Within PBE, Ge (I4/mcm) is found to have a calculated density of 6.19 g cm⁻³, a decomposition energy (negative if stable) of 306 meV per atom, an energy of cohesion of 3.42 eV/atom and a total density of states (TDOS) at E_F of 0.43 per eV per atom. In experiments on Ge (diamond structure, Fd-3m), the cohesive energy is 3.85 eV per atom (single crystal). In experiments on Ge (diamond, Fd-3m), the density is 5.3267 g/cm³ (300 K).